At the transition-state theory on optB88-vdW//r2SCAN+rVV10 level, dicarbonyl(cyclopentadienyl)cobalt adsorbed on methylated a-SiO2 (SiOCH model) with 2.8 Si-CH3 and 1.4 OH per nm² (surface cell area 1.45 nm²) (remark: not checked against measurements; one patch of a glass that a learned potential made; the slab may have a lower form) shows a Arrhenius activation energy of molecular desorption (250 °C) of 0.82 eV, a log10 of the rate constant of molecular desorption in s⁻¹ (150 °C) of 7.8, a log10 of the rate constant of molecular desorption in s⁻¹ (250 °C) of 9.7, a log10 of the rate constant of molecular desorption in s⁻¹ (350 °C) of 10.9 and a log10 of the rate constant of molecular desorption in s⁻¹ (450 °C) of 11.8.
According to transition-state theory on r2SCAN+rVV10, pentakis(dimethylamido)tantalum adsorbed on a full inhibitor layer of aniline (bound by aniline → C6H6N* + ½ H2; 2.0 per nm²) on clean W(110) (surface cell area 1.48 nm²) (remark: not checked against measurements; with estimated vibrations) has a Arrhenius activation energy of molecular desorption (250 °C) of 1.03 eV, a log10 of the prefactor of molecular desorption in s⁻¹ (250 °C) of 19.6, a log10 of the rate constant of molecular desorption in s⁻¹ (150 °C) of 7.3, a log10 of the rate constant of molecular desorption in s⁻¹ (250 °C) of 9.7 and a log10 of the rate constant of molecular desorption in s⁻¹ (350 °C) of 11.3.
At the transition-state theory on HSE06-D3(BJ)//r2SCAN+rVV10 level, MoCl5 adsorbed on a full inhibitor layer of (dimethylamino)trimethylsilane (bound by SiMe3(NMe2) + H* → SiC3H9* + C2H7N; 2.0 per nm²), less one molecule per cell, on β-Si3N4(0001) with 6.0 OH and 6.0 NH per nm² (1.50 nm² cell) (remark: not checked against measurements; the slab has a lower form; with estimated vibrations) shows a Arrhenius activation energy of molecular desorption (400 °C) of 1.46 eV, a log10 of the rate constant of molecular desorption in s⁻¹ (250 °C) of 3.5, a log10 of the rate constant of molecular desorption in s⁻¹ (400 °C) of 6.6 and a log10 of the rate constant of molecular desorption in s⁻¹ (550 °C) of 8.6.
According to transition-state theory on optB88-vdW//r2SCAN+rVV10, H2O adsorbed on a full inhibitor layer of HCOOH (bound by HCOOH → CHO2* + ½ H2; 7.6 per nm²) on bare Ru(0001) (1.57 nm² cell) (remark: r2SCAN+rVV10 missed its lab check on layers' densities and losses) has a Arrhenius activation energy of molecular desorption (250 °C) of 0.73 eV, a log10 of the rate constant of molecular desorption in s⁻¹ (150 °C) of 8.6, a log10 of the rate constant of molecular desorption in s⁻¹ (250 °C) of 10.3, a log10 of the rate constant of molecular desorption in s⁻¹ (350 °C) of 11.4 and a log10 of the rate constant of molecular desorption in s⁻¹ (450 °C) of 12.2.
According to transition-state theory on optB88-vdW//r2SCAN+rVV10, MoCl5 adsorbed on a full inhibitor layer of (dimethylamino)trimethylsilane (bound by SiMe3(NMe2) → SiC4H12N* + CH3*; 0.9 per nm²) on bare amorphous Al2O3 (1.11 nm² cell) (remark: not checked against measurements; one patch of a glass that a learned potential made; with estimated vibrations) has a Arrhenius activation energy of molecular desorption (400 °C) of 1.47 eV, a log10 of the rate constant of molecular desorption in s⁻¹ (250 °C) of 3.7, a log10 of the rate constant of molecular desorption in s⁻¹ (400 °C) of 6.9 and a log10 of the rate constant of molecular desorption in s⁻¹ (550 °C) of 8.9.
According to transition-state theory on rev-vdW-DF2//r2SCAN+rVV10, bis(ethylcyclopentadienyl)ruthenium adsorbed on a full inhibitor layer of butanethiol (bound by BuSH + OH* → C4H9S* + H2O; 3.3 per nm²), less one molecule per cell, on amorphous HfO2 with 6.7 OH/nm² (surface cell area 1.19 nm²) (remark: not checked against measurements; one patch of a glass that a learned potential made; with estimated vibrations) has a Arrhenius activation energy of molecular desorption (250 °C) of 0.88 eV, a log10 of the rate constant of molecular desorption in s⁻¹ (150 °C) of 7.7, a log10 of the rate constant of molecular desorption in s⁻¹ (250 °C) of 9.7 and a log10 of the rate constant of molecular desorption in s⁻¹ (350 °C) of 11.1.
At the transition-state theory on rev-vdW-DF2//r2SCAN+rVV10 level, MoO2Cl2 adsorbed on a full inhibitor layer of butylamine (bound by BuNH2 → C4H10N* + ½ H2; 5.9 per nm²), less one molecule per cell, on clean Mo(110) (surface cell area 1.54 nm²) (remark: not checked against measurements; it binds more strongly between the inhibitors; the adsorbed precursor is ionized, so this holds only at about one per cell; with estimated vibrations) shows a Arrhenius activation energy of molecular desorption (400 °C) of 0.67 eV, a log10 of the rate constant of molecular desorption in s⁻¹ (250 °C) of 9.9, a log10 of the rate constant of molecular desorption in s⁻¹ (400 °C) of 11.4 and a log10 of the rate constant of molecular desorption in s⁻¹ (550 °C) of 12.3.
At the transition-state theory on r2SCAN+rVV10 level, MoO2Cl2 adsorbed on a full inhibitor layer of HCOOH (bound by HCOOH → CHO2* + ½ H2; 5.6 per nm²) on TiN(100) (clean surface) (surface cell area 1.78 nm²) (remark: not checked against measurements; with estimated vibrations) shows a Arrhenius activation energy of molecular desorption (400 °C) of 0.45 eV, a log10 of the prefactor of molecular desorption in s⁻¹ (400 °C) of 16.4, a log10 of the rate constant of molecular desorption in s⁻¹ (250 °C) of 12.0 and a log10 of the rate constant of molecular desorption in s⁻¹ (400 °C) of 13.0.